Simulation summary

compound	symmetry	system	functional	result
B2 cobalt monoaluminide	Pm-3m	+2% biaxial strain in the (001) plane, other dimensions held	WC	D(E) averaged from about 0.2 eV below to about 0.2 eV above E_F 0.477 states/eV per atom; mean Fermi speed 2.692 10⁵ m/s
rammelsbergite (NiAs2)	Pnnm	-	PBE	D(E) averaged from about 0.2 eV below to about 0.2 eV above E_F 0.422 states/eV per atom